{"formula": "SrZn2As2", "sg": "P-3m1, no. 164", "case": "bands: hse06, direction: fastest, kelvin: 300, field: 100, length: 50, height: 0.375", "xc": "ensemble Monte Carlo (on r2SCAN's valleys corrected by HSE06, with an input set by hand)", "remark": "with an input chosen by hand, with couplings borrowed from higher states", "electron mobility parallel to the electric field (Monte Carlo) [cm²/Vs]": 750}